| crystal | system | method | remark | result |
|---|---|---|---|---|
| reaction Ir(Me-amd)(CO)2* → Ir(CH3NC(CH3)NCH2)(CO)2* + H* on Ir(111) precovered with 5.6 NH per nm² | 1.61 nm² cell, Me-amd: N,N'-dimethylacetamidinate | r²SCAN+rVV10//rev-vdW-DF2 | the same calculation in rev-vdW-DF2 missed its lab check on clean surfaces' barriers; the layer has a lower arrangement that the search missed; the layer rearranges into a higher form than its reference, and a lower one may exist; the search may have missed a lower arrangement of the layer | activation barrier relative to the adsorbed reactant 0.88 eV; apparent activation energy relative to the gas-phase reactant -2.25 eV; ΔE_a,app (covered − clean), with gas-phase reference states 1.31 eV |
| SiH4* → SiH3* + H* step on Ni/Si-terminated NiSi(111) carrying 0.6 preadsorbed 1,4-diisopropyl-1,4-diazabutadiene (iPr-dad) ligands per nm² | 1.54 nm² cell, iPr-dad: 1,4-diisopropyl-1,4-diazabutadiene | r²SCAN+rVV10//rev-vdW-DF2 | the same calculation in rev-vdW-DF2 missed its lab check on clean surfaces' barriers; the top lies below the separated reactants or products | activation barrier relative to the adsorbed reactant -0.01 eV; reverse reaction barrier with respect to separately adsorbed products 1.47 eV; apparent activation energy relative to the gas-phase reactant -0.30 eV |
| SiHBr3* → SiHBr2* + Br* on Si-terminated ZrSi2(021) (c < a < b) | - | optB88-vdW//rev-vdW-DF2 | the same calculation in rev-vdW-DF2 missed its lab check; the saddle is mainly another motion than the bond's breaking | activation barrier relative to the adsorbed reactant 0.19 eV; apparent activation energy relative to the gas-phase reactant -0.40 eV |
| reaction Rh(C2H4)2(acac)* → Rh(CH3C(O)CHC(CH2)O)(C2H4)2* + H* on Rh(111) precovered with 1.3 acac per nm² | 1.57 nm² cell, acac: acetylacetonate | r²SCAN+rVV10//rev-vdW-DF2 | the same calculation in rev-vdW-DF2 missed its lab check on clean surfaces' barriers; the slab's lower magnetic state isn't used | activation barrier relative to the adsorbed reactant 0.49 eV; ΔE_a,app (covered − clean), with gas-phase reference states 0.26 eV |
| dissociation of adsorbed PtF6 into adsorbed PtF5 and F on Pt(111) | - | RPBE//rev-vdW-DF2 | - | activation barrier relative to the adsorbed reactant 0.94 eV; apparent activation energy relative to the gas-phase reactant -1.25 eV |
| reaction Si2H6* → 2 SiH3* on Ni-terminated δ-Ni2Si(100) (axes b < a < c) precovered with 5.7 CO per nm² | 1.05 nm² cell | rev-vdW-DF2 | this method missed its lab check on clean surfaces' barriers; an adsorbate has partly split; it may split as it lands; the layer rearranges into a higher form than its reference, and a lower one may exist | activation barrier relative to the adsorbed reactant 0.32 eV |
| H2* → 2 H* on aluminum/iridium-terminated IrAl(110) precovered with 8.8 chlorine atoms per square nanometre | 1.02 nm² cell | rev-vdW-DF2 | this method missed its lab check on clean surfaces' barriers; the barrier may be too low, as DFT didn't follow the whole path | activation barrier relative to the adsorbed reactant 1.59 eV; apparent activation energy relative to the gas-phase reactant 1.53 eV |
| reaction Co(tmeda)Cl2* → Co(tmeda)Cl* + Cl* on Co/Si-terminated CoSi2(110) | tmeda: tetramethylethylenediamine | rev-vdW-DF2 | this method missed its lab check | activation barrier relative to the adsorbed reactant 0.11 eV; apparent activation energy relative to the gas-phase reactant -2.35 eV |
| CH3C(CH3)N* → CH3C(CH2)N* + H* step on a η2-CuAl(001) slab with Al/Cu termination, Miller indices referred to axes b < c < a | - | optB88-vdW//rev-vdW-DF2 | the same calculation in rev-vdW-DF2 missed its lab check | activation barrier relative to the adsorbed reactant 1.05 eV |
| the reaction HCHO* → HCO* + H* on Ru(0001) precovered with 5.9 Cl per nm² | 1.02 nm² cell | RPBE//rev-vdW-DF2 | - | activation barrier relative to the adsorbed reactant 0.17 eV; reverse reaction barrier with respect to separately adsorbed products 0.68 eV; ΔE_a,app (covered − clean), with gas-phase reference states 0.65 eV |
| *MoF6 → *MoF5 + *F on CH3*-precovered Mo(110), 3.6 CH3* nm⁻² | 1.12 nm² cell | optB88-vdW//rev-vdW-DF2 | the same calculation in rev-vdW-DF2 missed its lab check on clean surfaces' barriers; it may split as it lands; the saddle is mainly another motion than the bond's breaking; further bonds break past the saddle | activation barrier relative to the adsorbed reactant 0.58 eV |
| the reaction AlBrI* → AlBr* + I* on Al-terminated D023-ZrAl3(110) | - | r²SCAN+rVV10//rev-vdW-DF2 | the same calculation in rev-vdW-DF2 missed its lab check | activation barrier relative to the adsorbed reactant 0.15 eV |
| elementary step AlH(CH3)2F* → AlH(CH3)2* + F* at the Al/Ru-terminated (110) surface of RuAl | - | optB88-vdW//rev-vdW-DF2 | the same calculation in rev-vdW-DF2 missed its lab check; the barrier may be too low, as DFT didn't follow the whole path | activation barrier relative to the adsorbed reactant 0.75 eV |
| reaction HfCp2Cl* → HfCpCl* + (Cp)* on Hf/N-terminated HfN(100) | - | rev-vdW-DF2 | this method missed its lab check | activation barrier relative to the adsorbed reactant 0.11 eV |
| CH3CH(CH3)O* → CH3C(CH3)O* + H* on the Si/Ti-terminated C54-TiSi2(131) surface (lattice parameters a < b < c) | - | r²SCAN+rVV10//rev-vdW-DF2 | the same calculation in rev-vdW-DF2 missed its lab check | activation barrier relative to the adsorbed reactant 1.12 eV |
| reaction C2H6* → 2 CH3* on Al/Cu-terminated θ-CuAl2(101) | - | r²SCAN+rVV10//rev-vdW-DF2 | the same calculation in rev-vdW-DF2 missed its lab check | activation barrier relative to the adsorbed reactant 2.29 eV; apparent activation energy relative to the gas-phase reactant 2.08 eV |
| surface reaction MoOCl4_ad → MoOCl3_ad + Cl_ad on Si-terminated Mo3Si(110) in the presence of 14.8 coadsorbed O per nm² | 1.35 nm² cell | r²SCAN+rVV10//rev-vdW-DF2 | the same calculation in rev-vdW-DF2 missed its lab check on clean surfaces' barriers; the surface itself rearranges; an adsorbed state may be short-lived; only a state on top of the layer, and a chemisorbed one may have been missed; it may split as it lands; the layer has a lower arrangement that the search missed; the layer rearranges into a higher form than its reference, and a lower one may exist | activation barrier relative to the adsorbed reactant 0.01 eV |
| surface reaction TiBr4_ad → TiBr3_ad + Br_ad on Al-terminated Al3Ti(110) in the presence of 17.1 coadsorbed H per nm² | 1.4 nm² cell | RPBE//rev-vdW-DF2 | the layer rearranges into a higher form than its reference, and a lower one may exist; the search may have missed a lower arrangement of the layer | activation barrier relative to the adsorbed reactant 0.72 eV |
| elementary step CH2NH2* → CH2NH* + H* at the Si/Ti-terminated (0001) surface of Ti5Si3 | - | rev-vdW-DF2 | this method missed its lab check; the program warned about an electronic state | activation barrier relative to the adsorbed reactant 1.26 eV |
| the reaction Al(CH3)2Cl* → Al(CH3)2* + Cl* on Al-terminated γ-TiAl(110) precovered with 6.6 I per nm² | 1.37 nm² cell | optB88-vdW//rev-vdW-DF2 | the same calculation in rev-vdW-DF2 missed its lab check on clean surfaces' barriers; the surface itself rearranges; the layer rearranges into a higher form than its reference, and a lower one may exist; an adsorbed state may be short-lived; may include a further rebuilding of the surface | activation barrier relative to the adsorbed reactant 0.70 eV |
| reaction CoCp(CO)2* → CoCp(CO)* + CO* on Co/Si-terminated CoSi(100) precovered with 6.4 Cl per nm² | 1.56 nm² cell | r²SCAN+rVV10//rev-vdW-DF2 | the same calculation in rev-vdW-DF2 missed its lab check on clean surfaces' barriers; the surface itself rearranges; the energy of spin polarization is rev-vdW-DF2's; the layer rearranges into a higher form than its reference, and a lower one may exist; the barrier may be too high, as the path starts above the reactants' lowest state; the slab's lower magnetic state isn't used | activation barrier relative to the adsorbed reactant 0.93 eV |
| reaction Si2H6* → 2 SiH3* on Si-terminated PtSi(011) (axes b < a < c) precovered with 3.8 CH3 per nm² | 1.58 nm² cell | optB88-vdW//rev-vdW-DF2 | the same calculation in rev-vdW-DF2 missed its lab check on clean surfaces' barriers | activation barrier relative to the adsorbed reactant 0.77 eV; reverse reaction barrier with respect to separately adsorbed products 2.11 eV; apparent activation energy relative to the gas-phase reactant 0.22 eV; ΔE_a,app (covered − clean), with gas-phase reference states 0.02 eV |
| fragmentation of adsorbed Al(CH3)F into AlF and CH3 adspecies on Al-terminated Ni2Al3(10-11) | - | RPBE//rev-vdW-DF2 | the barrier may be too low, as DFT didn't follow the whole path | activation barrier relative to the adsorbed reactant 0.50 eV |
| the reaction CH3CH2CH2CH3* → CH3CH2CH2CH2* + H* on Si-terminated TiSi(210) (axes b < c < a) | - | rev-vdW-DF2 | this method missed its lab check | activation barrier relative to the adsorbed reactant 1.13 eV; apparent activation energy relative to the gas-phase reactant 0.64 eV |
| surface decomposition of AlFI* to AlI* + F* on the Al termination of NiAl(100) | - | r²SCAN+rVV10//rev-vdW-DF2 | the same calculation in rev-vdW-DF2 missed its lab check | activation barrier relative to the adsorbed reactant 0.33 eV |
| dissociation of adsorbed SiH3Cl into adsorbed SiH2Cl and H on I-covered, Si-terminated tetragonal MoSi2(112) (5.6 I nm⁻²) | 1.24 nm² cell | RPBE//rev-vdW-DF2 | the surface itself rearranges; the layer rearranges into a higher form than its reference, and a lower one may exist; the search may have missed a lower arrangement of the layer | activation barrier relative to the adsorbed reactant 2.27 eV; apparent activation energy relative to the gas-phase reactant 2.37 eV |
| reaction Sc(MeCp)3* → Sc(cyclo[C(CH2)CHCHCHCH])(MeCp)2* + H* on Sc/Si-terminated ScSi(010) (axes c < a < b) | - | optB88-vdW//rev-vdW-DF2 | the same calculation in rev-vdW-DF2 missed its lab check; an adsorbed state has a lower form, perhaps behind a barrier | activation barrier relative to the adsorbed reactant 0.93 eV |
| surface reaction SiCl4_ad → SiCl3_ad + Cl_ad on Si-terminated TaSi2(10-12) in the presence of 6.5 coadsorbed I per nm² | 1.53 nm² cell | rev-vdW-DF2 | this method missed its lab check on clean surfaces' barriers; the surface itself rearranges; an adsorbed state may be short-lived; the barrier may be too high, as the path starts above the reactants' lowest state; the layer rearranges into a higher form than its reference, and a lower one may exist; the search may have missed a lower arrangement of the layer; DFT didn't follow the whole path | activation barrier relative to the adsorbed reactant 2.96 eV |
| reaction Sc(Me-amd)3* → Sc(CH3NC(CH3)NCH2)(Me-amd)2* + H* on Al/Sc-terminated Al3Sc(111) precovered with 2.0 Me-amd per nm² | 2.03 nm² cell, Me-amd: N,N'-dimethylacetamidinate | r²SCAN+rVV10//rev-vdW-DF2 | the same calculation in rev-vdW-DF2 missed its lab check on clean surfaces' barriers; the layer rearranges into a higher form than its reference, and a lower one may exist | activation barrier relative to the adsorbed reactant 1.19 eV |